First-principles data

| formula | space group | system | functional | remark | directionally averaged hole effective mass (harmonic mean) [m0] |
|---|---|---|---|---|---|
| KAgBr2 | P-3m1, trigonal | - | LAK | - | 1.267 |
| MgZn6O7 | R3m | - | PBEsol+D3(BJ) | - | 0.558 |
| Zn2CdTe3 | Cmc21, orthorhombic | - | DFT (PBE) | - | 0.195 |
| BaSrHf2O6 | P4/mmm, tetragonal | - | LDA+U | doubtful | 1.197 |
| GaAlN2 | P3m1, trigonal | (0001) in-plane biaxial strain of -3% | vdW-DF2 | - | 0.664 |
| hexagonal GeSb2Te4 | R-3m | - | rVV10 | doubtful: the gap is so narrow that the bands may be inverted | 0.059 |
| Cd2SnGeO6 | R3, rhombohedral | - | DFT-LDA | doubtful | 2.505 |
| HfWO5 | Pmc21, orthorhombic | keeping the TiWO5 lattice | DFT (PBEsol) | doubtful | 4.209 |
| Ge5SiN8 | F-43m, cubic | (001) in-plane biaxial strain of -1% | DFT (PBEsol) | - | 0.697 |
| Cs2AgYF6 | Fm-3m, cubic | keeping the Cs2NaYF6 lattice | rev-vdW-DF2 | doubtful | 2.061 |
| Ba5SnO6 | - | isolated sheet, keeping the Pb5SnO6 lattice | DFT (PBE) | doubtful: the gap is so narrow that the bands may be inverted | 2.653 |
| Mg4SnGeSi2O12 | P1, triclinic | +2% biaxial strain parallel to (100), zero out-of-plane strain | DFT-LDA | doubtful | 4.000 |